Within GGA-PBEsol, hexagonal magnesium titanium boride MgTi3B8 (P6/mmm, hexagonal) is found to have a calculated density of 4.100 g cm⁻³, a mean distance to the closest neighbouring atom of 1.946 Å, a unit-cell edge length a of 6.064 Å, a lattice parameter c of 3.235 Å, a mean Mg–neighbor distance (12 nearest neighbors) of 2.400 Å and a mean Ti–neighbor distance (12 nearest neighbors) of 2.378 Å.